[PBEsol] Cu adatom on Ru(10-10): d(ad–Ru), shortest, most stable site = 2.51 angstrom, z_ad − z_top(clean) at the lowest-energy site = 1.43 angstrom, Bader charge at the preferred adsorption site = 0.06 e, adatom spin moment magnitude (Hirshfeld) at the preferred adsorption site = 0.00 μ_B